- a single In adatom on Si(111), with one H on each top Si atom, unreacted with the surface: HSE06+D3(BJ)//r2SCAN+rVV10 (remark: the same calculation in r2SCAN+rVV10 missed its lab check; the program warned about an electronic state) atomic binding energy to the surface, referenced to the atom in vacuum (positive if bound) 0.97 eV
- a single Cu adatom on TiN(111), with a full layer of F in the places of the next N, unreacted with the surface: RPBE (remark: the same calculation in r2SCAN+rVV10 missed its lab check; an idealized termination) atomic binding energy to the surface, referenced to the atom in vacuum (positive if bound) 0.01 eV
- individual bismuth atom on a bare (0001)-oriented alpha-Al2O3 substrate, unreacted on the surface: HSE06+D3(BJ)//r2SCAN+rVV10 (remark: the same calculation in r2SCAN+rVV10 missed its lab check) atomic binding energy to the surface, referenced to the atom in vacuum (positive if bound) 1.04 eV
- a single Fe adatom on monolayer MoS2, unreacted with the surface: rev-vdW-DF2 (remark: the same calculation in r2SCAN+rVV10 missed its lab check) atomic binding energy to the surface, referenced to the atom in vacuum (positive if bound) 2.28 eV